[r2SCAN+rVV10] GeSb4STe6 (P-3m1, trigonal), cadmium substituting for antimony (next to 6 Te), 1-in-16 replacement: substitution energy = -0.4 eV
[rMS-RPBEl] scandium sulfide (Sc3S4) (P-1, triclinic), bromine substituting for sulfur (5-fold site), 1-in-16 replacement (remark: doubtful: it includes the strain energy of another functional's geometry): substitution energy = 1.6 eV
[HSE] magnesium boron nitride (Mg3BN3) (P4/mmm, tetragonal), lutetium substituting for magnesium (4-fold site), 1-in-12 replacement (remark: doubtful: it includes the strain energy of another functional's geometry): substitution energy = -0.8 eV
[DFT-LDA] Ga2AlAs3 (R3), Zn substituting for Al (site 2 of 2), 1 in 4 (remark: doubtful: it includes the strain energy of another functional's geometry): substitution energy = 1.0 eV
[r²SCAN] HfSeH2 (R3m, rhombohedral), antimony substituting for selenium, 1-in-16 replacement (remark: doubtful): substitution energy = 2.9 eV
[r²SCAN] molybdenum nickel boride (Mo3NiB3) (Cmcm, orthorhombic), chromium substituting for molybdenum (15-fold site), 1-in-18 replacement: substitution energy = 0.6 eV
[r²SCAN] titanium iron aluminum silicide (Ti3FeAl3Si2) (P31m, trigonal), gallium substituting for silicon, 1-in-6 replacement: substitution energy = 0.2 eV
[DFT-LDA] Ba-Ag-In-Ga compound Ba2Ag3In4Ga (C222, orthorhombic), magnesium substituting for indium (site 3 of 3), 1-in-12 replacement (remark: doubtful: it includes the strain energy of another functional's geometry): substitution energy = 0.4 eV
[HSE] orthorhombic perovskite YGaO3, sulfur substituting for oxygen (4-fold site), 1-in-24 replacement: substitution energy = 4.5 eV
[HSE] Hf3AlN (Cmcm), Si substituting for Al, 1 in 6 (remark: doubtful: it includes the strain energy of another functional's geometry): substitution energy = -0.8 eV
[DFT-LDA] lead tin telluride (Pb6SnTe7) (R-3, rhombohedral), phosphorus substituting for tellurium (next to 5 Pb and 1 Sn), 1-in-14 replacement (remark: doubtful): substitution energy = 1.0 eV
[r²SCAN] fergusonite lutetium niobate (C2/c, monoclinic), gadolinium substituting for lutetium, 1-in-4 replacement: substitution energy = 0.2 eV
[DFT-LDA] Ba-Pt-Cd compound BaPt2Cd4 (P42/mnm, tetragonal), zinc substituting for cadmium, 1-in-16 replacement (remark: doubtful: it includes the strain energy of another functional's geometry): substitution energy = 0.1 eV
[HSE] A15 Ti3Pd, mercury substituting for palladium, 1-in-8 replacement: substitution energy = 0.9 eV
[r2SCAN+D3(BJ)-ATM] titanium oxide (Ti3O4) (I4/mmm, tetragonal), sulfur substituting for oxygen (4-fold site), 1-in-20 replacement: substitution energy = 4.2 eV
[r2SCAN-L] W-Pt compound WPt2 (Immm, orthorhombic), tin substituting for platinum, 1-in-18 replacement (remark: doubtful: it includes the strain energy of another functional's geometry): substitution energy = 1.8 eV